compound, space group, functional, shear modulus [GPa], modulus of elasticity [GPa], experiment
La2NiTiO6, #14, r2SCAN+U, 82, 211, -
GdCoGe2, #63, r²SCAN, 49, 128, -
Zr8C4O3, #166, r²SCAN, 119, 298, -
RaCa7Nb8O24(O2)4, #1, r²SCAN, 33, 89, -
SnGeSe2, #160, r2SCAN+rVV10, 22, 55, -
6H-perovskite Ba3MgRu2O9, -, r²SCAN, 62, 158, -
Pb2TeS, #166, r²SCAN, 28, 71, -
Sn4As3, #166, r2SCAN+rVV10, 37, 91, -
Co4MnS8, C2/m, r²SCAN, 45, 111, -
TiTa2C3, #71, GGA-PBEsol, 229, 555, -
ZrCoP, Pnma, GGA-PBEsol, 128, 321, -
ScTaN2, P4/mmm, r²SCAN, 177, 441, -
Ca11Al14O32, #5, r²SCAN, 51, 130, -
K2SiAs2, Ibam, r²SCAN, 12, 31, -
Mg4In5Ga, #2, r2SCAN+rVV10, 16, 44, -
MoB-type tungsten monoboride, -, r²SCAN, 221, 550, "WB (β, orthorhombic Bf CrB-type, Cmcm): Young's modulus 608 GPa"
Pt2Ag3, #166, r²SCAN, 53, 144, -
MgPd7Si2, #139, r²SCAN, 57, 152, -
ZrPd5Si, #123, r²SCAN, 67, 178, -
Ce2Ni4Ga3, Cmce, r²SCAN, 38, 104, -
ZnNiSi2O6, #15, r2SCAN+U, 63, 158, -
LiMg3Rh2, #164, r²SCAN, 43, 110, -
RbSr2As5, #36, r2SCAN+rVV10, 21, 54, -
Pd5Se4, I4/m, r²SCAN, 15, 43, -